{"compound": "ScCu2", "space_group": "I4/mmm", "method": "r2SCAN+rVV10", "adhesion energy per unit area on GaN(10−10) at the r²SCAN+rVV10 level [J/m2]": 2.82, "Wad/W_coh with GaN(10−10) (r²SCAN+rVV10)": 0.68}
{"compound": "CrGe2", "space_group": "I4/mmm", "system": "partner: GaN(10-10), face: (0 0 1)", "method": "r2SCAN+rVV10", "adhesion energy per unit area on GaN(10−10) at the r²SCAN+rVV10 level [J/m2]": 2.05, "Wad/W_coh with GaN(10−10) (r²SCAN+rVV10)": 0.62, "r2SCAN+rVV10 interface energy with GaN(10−10) [J/m2]": 1.68}
{"compound": "Zr2CdIn3", "space_group": "Cmmm", "method": "r2SCAN+rVV10", "adhesion energy per unit area on GaN(10−10) at the r²SCAN+rVV10 level [J/m2]": 2.28, "r2SCAN+rVV10 interface energy with GaN(10−10) [J/m2]": 1.13, "Wad/W_coh with GaN(10−10) (r²SCAN+rVV10)": 0.86}